DFT results

formula & case & theory & remark & result \\
\hline
a-GaZnO (Ga:Zn = 1:2) & O atom (of a hydroxyl; neighbours Zn at 2.04 Å (which has 4 O), Zn at 2.05 Å (4 O), Zn at 2.12 Å (4 O); H at 0.979 Å; 0.98 Å from the defect) at interstitial H (charge +1; as a hydroxyl; nearest metals Zn at 2.3 Å, Zn at 2.4 Å, Ga at 2.5 Å, Zn at 2.5 Å and Zn at 2.5 Å), 1 eV broadening, energies calibrated against the measured ZnO peak & r2SCAN with a full core hole & not checked against measurements; a learned potential made the glass & σ$_{peak}$ (O K-edge absorption, 1st of 2 peaks) 1.30 Mb; cross section at the 2nd of 2 maxima in the O K-edge NEXAFS 1.33 Mb \\
amorphous InGaZnO4 (cooled at 270 K/ps) & O atom (neighbours Ga at 1.80 Å (which has 4 O), Ga at 1.94 Å (4 O), In at 2.11 Å (5 O)), defect-free, quenched sample 6, rearranged to a lower form, 1 eV broadening, energy scale calibrated to ZnO's measured peak & LAK with a full core hole on r2SCAN geometries & not checked against measurements; a learned potential made the glass & σ$_{peak}$ (O K-edge absorption, 1st of 3 peaks) 1.02 Mb; cross section at the 2nd of 3 maxima in the O K-edge NEXAFS 0.70 Mb; O K-edge XANES peak cross-section (peak 3 of 3) 0.41 Mb \\
a-InZnO (In:Zn = 5:1) & O atom (neighbours Zn at 1.86 Å (which has 4 O), In at 2.03 Å (5 O), In at 2.12 Å (5 O); 2.11 Å from the defect) at an O vacancy (charge +2; the missing O was bonded to 3 In; nearest metals In at 2.1 Å, In at 2.1 Å, In at 2.7 Å, Zn at 3.0 Å and In at 3.8 Å), 1 eV broadening, energies calibrated against the measured ZnO peak & r2SCAN with half a core hole & not checked against measurements; a learned potential made the glass & σ$_{peak}$ (O K-edge absorption, 1st of 2 peaks) 1.04 Mb; cross section at the 2nd of 2 maxima in the O K-edge NEXAFS 0.90 Mb \\
a-GaZnO (Ga:Zn = 5:1) & O atom (neighbours Ga at 1.84 Å (which has 5 O), Ga at 1.85 Å (4 O), Ga at 1.94 Å (5 O), Ga at 2.30 Å (5 O)), non-defective cell, melt-quench realization 2, spectrum broadened by 1 eV, photon energies calibrated using the experimental ZnO peak & r2SCAN with half a core hole & not checked against measurements; a learned potential made the glass & σ$_{peak}$ (O K-edge absorption, 1st of 4 peaks) 1.05 Mb; cross section at the 2nd of 4 maxima in the O K-edge NEXAFS 1.18 Mb; O K-edge XANES peak cross-section (peak 3 of 4) 0.87 Mb; O K-edge XAS intensity at the top of peak 4 of 4 (as a cross section) 0.57 Mb \\